Calculated properties

Task: estimate the HISS result for tetragonal Sc₂ZrPd in P4/mmm.
Answer: density of states within about 0.2 eV of the Fermi level 0.800 states/eV per atom and mean Fermi velocity 3.472 10⁵ m/s

Q: What does mBEEF give for the (100) surface of orthorhombic ZrMo₂B₄ in Immm (7.8 Å thick layer)?
A: The density of states within about 0.2 eV of the Fermi level is 0.440 states/eV per atom.

Q: What does WC give for the (110) surface of tetragonal Rh₈In in I4/mmm (11.5 Å thick layer)?
A: The density of states within about 0.2 eV of the Fermi level is 1.669 states/eV per atom.

Q: What does r2SCAN give for the (0001) surface of hexagonal Ta₃S₄ in P6₃/m (5.0 Å thick layer)?
A: The density of states within about 0.2 eV of the Fermi level is 0.414 states/eV per atom.

Q: What does r2SCAN+rVV10 give for the (100) surface of tetragonal Rh₃Pd in I4/mmm (7.6 Å thick layer)?
A: The density of states within about 0.2 eV of the Fermi level is 1.801 states/eV per atom.

Q: What does PBEsol give for the (110) surface of VW3Cr4 in P4/mmm (10.5 Å film)?
A: The density of states within about 0.2 eV of the Fermi level is 0.874 states/eV per atom.

Task: estimate the WC result for a (100) film of Zr4N5 (about 11 Å thick, with O for the outermost N).
Answer: density of states within about 0.2 eV of the Fermi level 0.200 states/eV per atom

Q: What does N12 give for the (100) surface of HfZrSn in P4/nmm (10.2 Å film)?
A: The density of states within about 0.2 eV of the Fermi level is 1.222 states/eV per atom.

Task: estimate the r2SCAN+SOC result for the (110) surface of tetragonal VIr₂Zn in P4/mmm (9.9 Å thick layer).
Answer: density of states within about 0.2 eV of the Fermi level 0.645 states/eV per atom

Task: estimate the WC result for a (110)-oriented slab of Nb₂WMo (thickness ≈ 9 Å, Ta substituted for the outermost Mo).
Answer: density of states within about 0.2 eV of the Fermi level 0.883 states/eV per atom

Task: estimate the LDA result for triclinic HfZr₂S₃Te₃ in P1.
Answer: density of states within about 0.2 eV of the Fermi level 0.162 states/eV per atom

Q: What does HSE06 give for the (101) surface of tetragonal Hf₅Te₄ in I4/m (7.0 Å thick layer)?
A: The density of states within about 0.2 eV of the Fermi level is 0.551 states/eV per atom.